First-principles data

With detailed balance with unit sticking on r²SCAN+rVV10//rev-vdW-DF2, we obtain for fluorine adatom on the (0001) face of Ti5Si3 with both silicon and titanium in the terminating layer (remark: the same calculation in rev-vdW-DF2 missed its lab check on binding energies; run without spin, with rev-vdW-DF2's change with spin added; the program warned about an electronic state) a log10 of the desorption rate constant in s⁻¹ (200 °C) of -53.2, a log10 of the desorption rate constant in s⁻¹ (300 °C) of -41.3 and a log10 of the desorption rate constant in s⁻¹ (400 °C) of -33.0.
With LDA on r²SCAN+rVV10 geometries, we obtain for the Pd/o-HfO2/Pd stack in short circuit ((001)-oriented Pca2_1 film, (111)-oriented metal) (monodomain ferroelectric 8 cation layers thick, fcc Pd strained to be commensurate with it, sharp interfaces, zero of polarization at cubic fluorite) (remark: not checked against measurements; the electrode is strained by up to 5.3%; an electrode reconstructed) an out-of-plane electric field in the film (negative if it opposes the polarization) of 2.1 MV/cm.
Calculations on gaseous Bi(vinyl)2 (name: divinylbismuth) with ωB97X-D3(BJ) yield a Hirshfeld charge on the Bi atom of 0.29 e, a Hirshfeld charge on each vinyl ligand of -0.14 e, a Hirshfeld spin population on the Bi atom of 0.81 and a Hirshfeld spin population on each vinyl ligand of 0.10.
With PBEsol on HSE06 geometries, we obtain for the Ge-Cr pair (Ge_Si–Cr_i) in diamond cubic Si [Fd-3m, #227] (charge +1, spin 5/2, about C2v symmetry, nucleus: Ge with 4 Si at 2.39 to 2.47 Å and 1 Cr at 2.78 Å, part of the defect, 2.78 Å from the atom with the most spin) a net spin on the atom (in its Voronoi cell) of 0.063 electrons.
Calculations on the gas-phase reaction SiH3(OAc) → SiH3 + OAc with a collision-limit estimate on ωB97M(2)//PBE0-D3(BJ) (remark: not checked against measurements) yield a log10 of an upper bound on the high-pressure rate constant in s⁻¹ (200 °C) of -34.0, a log10 of an upper bound on the high-pressure rate constant in s⁻¹ (300 °C) of -24.8 and a log10 of an upper bound on the high-pressure rate constant in s⁻¹ (400 °C) of -18.3.
With r²SCAN, we obtain for an In atom (bonded to 6 O; 2.62 Å from the defect) at interstitial H (charge +1; as a hydroxyl; nearest metals Zn at 2.3 Å, Zn at 2.4 Å, In at 2.6 Å, In at 2.6 Å and In at 2.8 Å) in amorphous In-Ga-Zn oxide (In:Ga:Zn = 3:1:2) (remark: not checked against measurements; a learned potential made the glass; without the cell's charged background, about 0.2 eV higher per unit of positive charge; with the core hole its sign may differ) an initial-state In 1s binding-energy shift (relative to its element's mean in the defect-free film) of -0.07 eV and an initial-state In 1s binding-energy shift (relative to the same atom without the defect) of 0.17 eV.
With DD-r²SCAN, we obtain for the As-H pair (As_Si–H_i) in alpha-quartz SiO2 [P3_221, #154] (overall spin moment 1 μB when the defect charge is -1, 0 μB when it is -2, metastable arrangement when it is -2) (remark: it has rearranged away from the named sites; one charge is never the lowest (negative U); the pair isn't bound at some charges) a transition level above valence band (-1/-2) of 9.48 eV and a transition level below conduction band (-1/-2) of 1.10 eV.
Calculations on the 12 non-hydroxyl O atoms (those within 4 Å of the defect) at interstitial H (charge -1; as a hydroxyl; nearest metals Zn at 2.6 Å, In at 2.8 Å, In at 2.9 Å, In at 3.1 Å and In at 3.1 Å) in amorphous InGaZnO_x (In/Ga/Zn molar ratio 5/1/3) with r²SCAN (remark: not checked against measurements; a learned potential made the glass; metals trap two of the electrons, and in HSE06 such forms are almost never as stable as charge +1; includes a lasting rearrangement of the glass; without the cell's charged background, about 0.2 eV higher per unit of positive charge) yield a mean initial-state O 1s binding-energy shift (relative to the same atoms without the defect) of -0.16 eV.
With r²SCAN+rVV10//rev-vdW-DF2, we obtain for NH3 adsorbed on Rh(111) (cell cross-section 1.01 nm^2) (remark: the slab's lower magnetic state isn't used) a mean adsorption energy per adsorbate (negative if bound) (1.0 per nm²) of -1.26 eV, a mean adsorption energy per adsorbate (negative if bound) (2.0 per nm²) of -1.17 eV, a mean adsorption energy per adsorbate (negative if bound) (3.0 per nm²) of -1.10 eV, a mean adsorption energy per adsorbate (negative if bound) (4.0 per nm²) of -1.04 eV, a mean adsorption energy per adsorbate (negative if bound) (5.0 per nm²) of -0.90 eV and a mean adsorption energy per adsorbate (negative if bound) (6.0 per nm²) of -0.82 eV.
Calculations on TiReSi [P-62m] (r2SCAN structure) with GGA-PBEsol yield a ballistic conductance per area (across the (0001) plane) of 0.302 ×10¹⁵ S/m², a ballistic conductance per area (across the (10-10) plane) of 0.137 ×10¹⁵ S/m², a ballistic conductance per area (across the (11-20) plane) of 0.141 ×10¹⁵ S/m² and a ballistic conductance per area (across the (10-11) plane) of 0.277 ×10¹⁵ S/m².
With r²SCAN-D4//ωB97X-D3(BJ), we obtain for the gas-phase dissociative electron attachment e⁻ + In(OH)2 → In(OH) + OH⁻ (remark: not checked against measurements) a thermochemical threshold energy at 0 K of 0.26 eV.
Calculations on the dissociation of an isolated InFI molecule into InF and I⁻ upon capture of a free electron with CCSD(T)//ωB97X-D3(BJ) (remark: not checked against measurements) yield a thermochemical threshold energy at 0 K of -2.32 eV.
With r²SCAN+rVV10//rev-vdW-DF2, we obtain for the reaction OH* → H* + O* on Mo(110) precovered with 8.0 O per nm² (1.12 nm² cell) (remark: not checked against measurements) a reaction energy (each species adsorbed separately) of -0.65 eV.
With ωB97X-D3(BJ), we obtain for gaseous IrO2(OH)⁺ (doublet, cation of: hydroxodioxoiridium) a Hirshfeld charge on the Ir atom of 0.95 e, a Hirshfeld charge on each lone O on the central Ir of -0.03 e, a Hirshfeld charge on the hydroxo ligand of 0.11 e, a Hirshfeld spin population on the Ir atom of 0.45, a Hirshfeld spin population on each lone O on the central Ir of 0.19 and a Hirshfeld spin population on the hydroxo ligand of 0.18.
With r²SCAN, we obtain for the Frank partial of vacancy type in CdTe [F-43m] (Burgers vector 1/3⟨111⟩, line along ⟨110⟩, fault plane (111), lowest core structure found, dipole array with cores 22 Å apart) (remark: not checked against measurements; a split core, whose energy depends on the cell) a core energy (core radius b, mean of the Cd and Te cores) of 0.462 eV/Å and a line energy (core, elastic and stacking fault parts, mean of the Cd and Te cores) of 0.551 eV/Å.
Calculations on an N atom (in C2H6N; bonded to 2 C, and to Al of the surface) of reacted SiMe2(NMe2)2 (split into C4H12NSi (on Al and N) and C2H6N (on Al)) on pristine AlN (10-10) facet (adsorbed at an areal density of 1.08/nm²) with HSE06 ΔSCF on r²SCAN+rVV10 geometries (remark: not checked against measurements; other products may be lower) yield a core-level N 1s binding-energy shift (relative to N bonded to 2 C and Si in gaseous SiMe2(NMe2)2) of -1.27 eV.
With PBE0-D3(BJ)/SMD//B3LYP-D4, we obtain for the P-O bond-breaking step in PSG wet etching by aqueous OH⁻ (cluster model PO(OH)2-OPO(OH)2) (3 additional explicit water molecules, 1 M etchant, dissociative pathway) (remark: this method missed its lab check) a Gibbs energy of the reactant complex relative to the separated reactants (25 °C) of -126.9 kJ/mol, a Gibbs energy of the intermediate relative to the separated reactants (with the bond broken and nothing in its place, 25 °C) of -12.0 kJ/mol and a Gibbs energy of the product complex relative to the separated reactants (25 °C) of -151.0 kJ/mol.
With r²SCAN, we obtain for cleavage on the (100) plane of NaCl [Fm-3m, #225] (cleaved between atomic layers 2.80 Å apart, each surface terminated by both Na and Cl) a traction (at a rigid opening of 1.4 Å) of 1.21 GPa, a traction (at a rigid opening of 1.9 Å) of 0.76 GPa, a traction (at a rigid opening of 2.6 Å) of 0.38 GPa and a traction (at a rigid opening of 3.6 Å) of -0.17 GPa.
With RPBE//rev-vdW-DF2, we obtain for MoBr3 [P63/mcm] (remark: not checked against measurements; has imaginary modes; open d shells are described poorly without a U) a harmonic free energy of formation at 200 °C (from solid Mo and Br2 gas at 1 bar) of -0.272 eV/atom, a harmonic free energy of formation at 300 °C (from solid Mo and Br2 gas at 1 bar) of -0.215 eV/atom and a harmonic free energy of formation at 400 °C (from solid Mo and Br2 gas at 1 bar) of -0.158 eV/atom.
With rev-vdW-DF2//r²SCAN+rVV10, we obtain for the reaction HfCp(OMe)3 → Hf(C5H5)(OMe)2* + OMe* (HfCp(OMe)3 = (cyclopentadienyl)trimethoxohafnium) on TiN(100) (clean surface) (simulation cell cross-section 1.16 nm²) (remark: not checked against measurements) a reaction energy (from the separated reactants to the adsorbed products) of -2.21 eV.
With harmonic transition-state theory on r²SCAN+rVV10//rev-vdW-DF2, we obtain for the reaction TaBr5* + SiCl3* → TaBr4* + SiBrCl3* on Si-terminated TaSi2(10-12) (remark: the same calculation in rev-vdW-DF2 missed its lab check on barriers; the surface itself rearranges; the barrier may be far too high, as the path may not begin at the reactant's lowest pose; only an estimate, as no saddle converged) a log10 of the forward rate constant in s⁻¹ (200 °C, per site at unit coverages) of 3.9, a log10 of the forward rate constant in s⁻¹ (300 °C, per site at unit coverages) of 5.5, a log10 of the forward rate constant in s⁻¹ (400 °C, per site at unit coverages) of 6.6 and a log10 of the backward rate constant in s⁻¹ (300 °C, per site at unit coverages) of 7.3.
With ωB97M-V/SMD//B3LYP-D4 with no outer waters and a literature proton hydration energy, we obtain for the aqueous equilibrium [W(OH)3(H2O)3]⁺ ⇌ [W(OH)4(H2O)2] + H⁺ (remark: this method missed its lab check; the method's mean absolute error on like measurements is 4.1 log units) a pKa at 25 °C of 1.8 and a standard Gibbs energy of reaction at 25 °C of 10.4 kJ/mol.
Calculations on a shorted capacitor of polar (Pca21) Hf0.5Zr0.5O2 (001) on Ti-ended TiN(111) and under W(110) (8 cation planes thick, ordered alloy, rock-salt TiN and bcc W strained to fit the film, abrupt single-domain model, polarization counted from cubic fluorite, polarized away from the top interface) with HSE06 band edges on the r²SCAN+rVV10 line-up (remark: this method missed its lab check; the film became distorted at an interface) yield an electron barrier (interface that the polarization points away from) of 1.76 eV, an electron barrier (interface that the polarization points toward) of 0.91 eV, a hole barrier (interface that the polarization points away from) of 3.96 eV and a hole barrier (interface that the polarization points toward) of 4.81 eV.
With r²SCAN, we obtain for an O atom (bonded to 2 In, 1 Ga and 1 Zn; 3.75 Å from the defect) at an O vacancy (charge +2; the missing O was bonded to 3 In and 1 Ga; nearest metals Ga at 2.2 Å, In at 2.2 Å, In at 2.3 Å, In at 2.6 Å and Ga at 3.4 Å) in am-InGaZnO4 (remark: such values missed their lab check; a learned potential made the glass) a quadrupole coupling C_Q of ¹⁷O of 3.57 MHz and a field-gradient asymmetry η of 0.40.
With B2GP-PLYP-D3(BJ)//ωB97X-D3(BJ), we obtain for the gas-phase dissociative electron attachment e⁻ + GeMe3(OiPr) → GeMe2(OiPr) + CH3⁻ (remark: not checked against measurements) a thermochemical threshold energy at 0 K of 3.41 eV.
With PBE0-D3(BJ) on r²SCAN+rVV10 geometries, we obtain for the reaction Si-O + HCl → Si-Cl + H-O of one molecule with one Si-O bond in amorphous SiO2 (OH/Si = 1/6, modeled as Si36O75H6) (lowest located in a site search for this bond type) (remark: barely checked against measurements; the glass is a bond-switching model; probably about 0.2 eV too low, to judge by coupled cluster on molecules; a higher saddle may lie on the way) a transition-state energy (relative to the free gas and the empty glass) of 0.68 eV.
Calculations on a free-standing 1.85 nm thick (100) film of Ag [Fm-3m, #225] (9-atomic-layer film with current flowing along [001] at 300 K) with PBEsol + non-self-consistent spin-orbit coupling on rescaled r²SCAN geometries (remark: not checked against measurements) yield a ballistic conductance per width of 19.2 G₀/nm, a ballistic conductance per cross-sectional area of 0.816 ×10¹⁵ S/m², a ratio to the bulk's ballistic conductance per area of 0.938 and a ratio to the bulk's conductivity (at the same constant relaxation time) of 0.899.
Calculations on the reaction RuCp2 → C10H9Ru* + H* (by C-H scission; RuCp2 = bis(cyclopentadienyl)ruthenium) at a full inhibitor layer of trimethoxy(propyl)silane (bound by Si(nPr)(OMe)3 → SiC6H15O3* + ½ H2; 1.9 per nm²), less one molecule per cell, on bare Ru(0001) surface (supercell area 1.57 nm², p_gas = 10 Pa) with transition-state theory on optB88-vdW//r²SCAN+rVV10 (remark: not checked against measurements; from a constrained structure, not a true saddle; the top may be a constrained point on the way into the layer; with estimated vibrations) yield a log10 of the net rate per site in s⁻¹, ignoring competing reactions (150 °C) of 2.3, a log10 of the net rate per site in s⁻¹, ignoring competing reactions (250 °C) of 2.2 and a log10 of the net rate per site in s⁻¹, ignoring competing reactions (350 °C) of 1.8.
Calculations on Al2NiSc [Cmcm] with r²SCAN (remark: not checked against measurements) yield a Fermi surface area summed over both spins of 19.2 Å⁻², a mean Fermi velocity of 5.39 ×10⁵ m/s and a density of states at the Fermi level of 0.400 states/(eV atom).
Calculations on columnar-ordered Mg-substituted wurtzite ZnO (Mg on 25% of cation sites, filled columns parallel to the c axis) (Zn36Mg12O48 supercell, cell shape and volume relaxed to zero stress) with r²SCAN+rVV10 (remark: not checked against measurements) yield a lattice constant a of 3.235 Å and a lattice constant c of 5.169 Å.
With GGA-PBEsol, we obtain for TiO2 in the rutile structure ((101) film strained 25% of the way to the lattice of IrO2, space group P21/c, the ideal rutile cell's axes, single domain at 0 K and fixed strain) (remark: the same calculation in r2SCAN+rVV10 missed its lab check; a very soft mode makes the permittivity uncertain normal to the film; functionals disagree over twofold along one direction; its symmetry isn't settled; undoped rutile TiO2 comes out much too soft) a mean static permittivity of 660, a static permittivity normal to the film of 1040, a static permittivity along a of 440, a static permittivity along b of 352 and a static permittivity along c of 1200.
Calculations on an O atom (of a hydroxyl; neighbours Zn at 2.09 Å (which has 4 O), In at 2.32 Å (6 O), In at 2.39 Å (5 O); H at 0.968 Å; 0.97 Å from the defect) at interstitial H (charge +1; as a hydroxyl; nearest metals Zn at 2.6 Å, In at 2.7 Å, In at 2.7 Å, In at 2.9 Å and Zn at 2.9 Å) in amorphous InGaZnO_x (In/Ga/Zn molar ratio 5/1/6) with HSE06 ΔSCF on r²SCAN geometries (remark: a learned potential made the glass; without the cell's charged background, about 0.2 eV higher per unit of positive charge) yield a core-level O 1s binding-energy shift (relative to its element's mean in the defect-free film) of 2.00 eV.